NiTaF₆ [Fm3̄m, #225], constrained to the PdTaF₆ lattice by r²SCAN => mean nearest-neighbour (NN) spacing 1.986 Å, avg. NN distance at the Ni site (6 neighbors) 2.358 Å
NiPd5Cd2 [I4/mmm] by SevenNet-l3i5 (machine-learned potential) => ΔHf -0.19 eV atom⁻¹